DFT results

Crystal, Space group, Method, Formation energy from the elements [eV/atom]
Y12Co5Sb, Immm, r2SCAN, -0.23